Within rev-vdW-DF2, the SiH2I/NiSi(111) adsorption system (Ni/Si-terminated, 8.6 CO/nm² preadsorbed) (1.16 nm² cell) (remark: the surface itself rearranges; the layer rearranges into a higher form than its reference, and a lower one may exist) is found to have a shortest bond from adsorbate Si to surface Si of 2.40 Å, a Si-H bond length within the adsorbate of 1.49 Å and a Si-I bond length within the adsorbate of 2.44 Å. SiH3 adsorbed on Si-terminated TaSi2(10-12) precovered with 3.9 N(CH3)2 per nm² (1.53 nm² cell) was studied in rev-vdW-DF2 (remark: the surface itself rearranges; the layer rearranges into a higher form than its reference, and a lower one may exist), where its shortest bond from adsorbate Si to surface Si equals 2.54 Å, its shortest bond from adsorbate Si to surface Ta equals 2.59 Å, its shortest bond from adsorbate H to surface Ta equals 1.86 Å and its longest Si-H bond length within the adsorbate equals 1.85 Å. Within rev-vdW-DF2, SiH3 on Si-precovered (15.6 nm⁻²), Si-terminated NiSi2(111) (1.15 nm² cell) (remark: the surface itself rearranges; the layer rearranges into a lower form than its reference) is found to have a shortest bond from adsorbate Si to surface Si of 2.35 Å and a Si-H bond length within the adsorbate of 1.49 Å.